Computed values

Within transition-state theory on r²SCAN+rVV10, the reaction O-H* + HfCp(OMe)3 → O-Hf(C5H5)(OMe)2* + MeOH (HfCp(OMe)3 = (cyclopentadienyl)trimethoxohafnium) at a full inhibitor layer of (dimethylamino)trimethylsilane (bound by SiMe3(NMe2) + H* → SiC3H9* + C2H7N; 2.5 per nm²), less one molecule per cell, on a-HfO2 with a surface OH coverage of 6.7 per nm² (1.19 nm² cell, gas at 10 Pa) (remark: not checked against measurements; one patch of a glass that a learned potential made; with estimated vibrations) is found to have an Arrhenius activation energy for reaction from the adsorbed state (250 °C) of 0.85 eV, a log10 of the prefactor of the reaction from the adsorbed state in s⁻¹ at 250 °C of 13.1, a lg(k/s⁻¹) for the reaction starting from the adsorbed state, 250 °C of 4.9 and a log10 of the reaction probability at 250 °C of -4.3.

The reaction RuO4 → RuO3* + O* at a full inhibitor layer of acetic acid (bound by AcOH → C2H3O2* + ½ H2; 5.6 per nm²), less one molecule per cell, on bare TiN(100) surface (1.78 nm² cell, gas at 10 Pa) was studied in transition-state theory on optB88-vdW//r²SCAN+rVV10 (remark: not checked against measurements; an unconfirmed saddle; its electronic state is in doubt; with estimated vibrations), where its Arrhenius activation energy for reaction from the adsorbed state (250 °C) equals 0.69 eV, its lg(k/s⁻¹) for the reaction starting from the adsorbed state, 250 °C equals 6.5, its log10(k_−1/s⁻¹) for the reverse step at 250 °C equals 11.7 and its log₁₀ of the forward reaction rate per surface site (s⁻¹) at 250 °C, back reaction ignored equals 4.3.

The reaction Mo(PhEt)2 → Mo(PhEt)* + PhEt (Mo(PhEt)2 = bis(ethylbenzene)molybdenum) on α-cristobalite SiO2(101) with 4.9 Cl per nm² (1.63 nm² cell, gas at 10 Pa) was studied in transition-state theory on optB88-vdW//r²SCAN+rVV10 (remark: r2SCAN+rVV10 missed its lab check on sticking probabilities; a higher saddle may lie on the way; a lower path may exist; an upper limit), where its Arrhenius activation energy for reaction from the adsorbed state (250 °C) equals 2.44 eV, its lg(k/s⁻¹) for the reaction starting from the adsorbed state, 250 °C equals -10.0 and its log10 of the reaction probability at 250 °C equals -20.6.

Within transition-state theory on r²SCAN+rVV10, the reaction RuO4 → RuO3* + O* at a full inhibitor layer of butyl(dimethylamino)dimethylsilane (bound by SiMe2(nBu)(NMe2) → SiC8H20N* + ½ H2; 1.3 per nm²) on bare Cu(111) (1.48 nm² cell, gas at 10 Pa) (remark: not checked against measurements; with estimated vibrations) is found to have an Arrhenius activation energy for reaction from the adsorbed state (250 °C) of 1.11 eV, a log10 of the prefactor of the reaction from the adsorbed state in s⁻¹ at 250 °C of 13.2, a lg(k/s⁻¹) for the reaction starting from the adsorbed state, 250 °C of 2.5, a log10(k_−1/s⁻¹) for the reverse step at 250 °C of 11.0 and a log₁₀ of the forward reaction rate per surface site (s⁻¹) at 250 °C, back reaction ignored of 2.5.